With harmonic transition-state theory on r2SCAN+rVV10//rev-vdW-DF2, we obtain for the reaction CCO* → CO* + C* on Rh(111) (remark: the same calculation in rev-vdW-DF2 missed its lab check on barriers; the slab's lower magnetic state isn't used) a log₁₀ of the forward rate constant k$_{f}$ (s⁻¹) at 200 °C of 8.7, a log₁₀ of the forward rate constant k$_{f}$ (s⁻¹) at 300 °C of 9.4, a log₁₀ of the forward rate constant k$_{f}$ (s⁻¹) at 400 °C of 9.9 and a log10 of the reverse rate coefficient in s⁻¹ per surface site at 300 °C, for unit coverages of the reacting species of 1.0.

With r2SCAN+rVV10, we obtain for polar orthorhombic (Pca21) Hf0.5Zr0.5O2 with W on 6.25% of the cation sites and compensating vacancies on 3.12% of the cation sites (stress-free, one quasi-random Zr15Hf14W2O64 cell, uniform polarization reversal with the polar and spacer layers swapping roles) a mean anion displacement relative to the cations of 0.594 angstrom and an effective charge of an anion over its travel of -1.97 e.